Computed values

| Crystal | Case | Theory | Remark | r(O-H) at charge 0 [Å] | Harmonic O–H stretching wavenumber in charge state 0 [cm^-1] | O-H stretching-mode wavenumber including anharmonicity, charge state 0 [cm^-1] | Harmonic vibrational frequency of the O-D stretch, charge 0 [cm^-1] | O-D stretch frequency including anharmonicity, defect charge 0 [cm^-1] |
|---|---|---|---|---|---|---|---|---|
| a Ge dangling bond (backed by three Ge) with added OH near the interface of Al2O3 on Ge(001) | 0.3 Å into the Ge from interface 1, the upper (001) face of Ge against Al2O3 | r2SCAN | one site in one model; the passivant also bonds to other atoms; this method missed its lab check | 0.966 | 3742 | 3569 | 2724 | 2632 |